DFT results

We ran r²SCAN on InAl3N3As (P3m1) and found that its D(E) averaged from about 0.2 eV below to about 0.2 eV above EF is 0.103 states/eV per atom.
We ran GGA-PBEsol on ZnNbF6 (zinc niobium fluoride) (P312) (at 5 GPa) and found that its D(E) averaged from about 0.2 eV below to about 0.2 eV above EF is 1.314 states/eV per atom.